Computed values

compound & symmetry & functional & largest longitudinal e [C/m²] & largest longitudinal d [pC/N] & largest shear d [pC/N] & size of hydrostatic d [pC/N] & largest longitudinal g [mV m/N] & largest thickness coupling k2 [%] \\
\hline
CeB$_{4}$O$_{6}$(OH)$_{2}$Cl & Cc & r²SCAN+U and HSE06 & 0.22 & 2.7 & 4.8 & 1.2 & 42.4 & 0.7 \\
CuCoAs$_{2}$O$_{7}$ & P1 & r²SCAN+U and HSE06 & 1.41 & 12.7 & 18.4 & 6.5 & 96.2 & 10.2 \\